Task: estimate the DFT (LDA) result for AgC₂O₂ [P2₁/c, No. 14] (remark: doubtful: it includes the strain energy of another functional's geometry).
Answer: formation energy from the elements -0.35 eV per atom

Task: estimate the SG4 result for HfTi₃Ta₄Si₄ [Amm2, No. 38].
Answer: formation energy from the elements -0.63 eV per atom

Q: What does BEEF-vdW give for Y₂PdGa₂ [C2/m, No. 12] (remark: doubtful: it includes the strain energy of another functional's geometry)?
A: The formation energy from the elements is -0.76 eV per atom.

Task: estimate the LAK result for Ba₃GeO [I4/mcm, No. 140] (remark: doubtful: it includes the strain energy of another functional's geometry).
Answer: formation energy from the elements -1.45 eV per atom

Q: What does MACE-MPA-0 (machine-learned potential) give for Mn₈Co [I4/mmm, No. 139] (remark: not the ground state)?
A: The formation energy from the elements is -0.02 eV per atom.

Q: What does BEEF-vdW give for TiIrSi [Pnma] (remark: doubtful: it includes the strain energy of another functional's geometry)?
A: The formation energy from the elements is -0.96 eV per atom.

Q: What does PET-OMat-S+D3(BJ) (machine-learned potential) give for Ba₂CaGa₂P₄ [C2/m, No. 12]?
A: The formation energy from the elements is -0.89 eV per atom.

Task: estimate the SevenNet-l3i5 (machine-learned potential) result for ZrPtNi2Pd2 [Imm2].
Answer: formation energy from the elements -0.44 eV per atom

Q: What does PET-MAD-S 1.6 (machine-learned potential) give for Pd₅Ge [C2/m, No. 12]?
A: The formation energy from the elements is -0.31 eV per atom.

Task: estimate the OFR2 result for NbCo₃ [Pmmn, No. 59] (remark: doubtful: it includes the strain energy of another functional's geometry).
Answer: formation energy from the elements -0.13 eV per atom
In the lab, NbCo3 (phase not stated) shows a formation enthalpy of -14.1 kcal/mol (298 K).

Q: What does PET-OMAD-S (machine-learned potential) give for Y3CuZn2 [P4/mmm]?
A: The formation energy from the elements is -0.32 eV per atom.

Q: What does OFR2 give for Zr₄AuAs [P4/mcc, No. 124] (remark: doubtful: it includes the strain energy of another functional's geometry)?
A: The formation energy from the elements is -0.67 eV per atom.